[PBEsol on HSE06 geometries] m-ZrO2, Va_{Zr} center, charge -3, spin 1/2, about C1 symmetry, nucleus: Zr with 7 O at 2.04 to 2.29 Å, 2.06 Å from the atom with the most spin (remark: this charge is never the stable one; the isotropic part is numerically unsure by about 3 MHz; the isotropic part lacks core polarization): isotropic ⁹¹Zr HFCC = 9.65 MHz